Crystal  Symmetry  System  Method  Remark  Result
Hf8C3N2  C2/m  Se_C (site 2 of 2), substituted fraction x = 1/6  HSE06  doubtful: it includes the strain energy of another functional's geometry  substitution energy 2.79 eV
ordered Hf0.2Zr0.8Se1.4Te0.6  P3m1  -  HSE06+D3(BJ)  -  formation energy -1.39 eV/atom
rhombohedral BiAlO3  -  -  DD-r2SCANH  -  calculated widest gap near the Fermi level 4.455 eV; calculated gap between filled and empty levels 4.455 eV
Na2CaSnBr6 (sodium calcium tin bromide)  R3  Vac_Na⁰ (site 1 of 2), 30 atoms/cell  PBEsol  -  net spin moment of the cell 0.996 μB; largest spin moment on one atom 0.248 μB
LuPdAs (lutetium palladium arsenide)  P31m  Ni_Pd, substituted fraction x = 1/9  r2SCAN  -  lattice constant a 6.939 Å; lattice constant c 3.908 Å; mean distance from the doped site to its 4 nearest neighbours 2.513 Å; change in volume per atom -1.114 %
MgMnTeO6  P312  neutral Mn interstitial, 27-atom cell  r2SCAN  not the ground state  net spin moment of the cell 10 μB; largest spin moment on one atom 2.569 μB
A15 Nb3Te  -  Se_Te, substituted fraction x = 1/8  PBEsol  -  density of states within about 0.4 eV of the Fermi level 0.520 states/eV per atom
Sr-Mg-Au-Ag compound SrMgAuAg  R3m  La_Sr, substituted fraction x = 1/13  r2SCAN+SOC  doubtful: it includes the strain energy of another functional's geometry  substitution energy -0.06 eV